Simulation summary

SCAN gives ordered Cs0.5K0.5Ba2AsBr2 [Imm2] (remark: doubtful: it includes the strain energy of another functional's geometry) a ΔE_mix vs. P-6m2 CsBa2AsBr2 and P-6m2 KBa2AsBr2 of 3.491 meV atom⁻¹.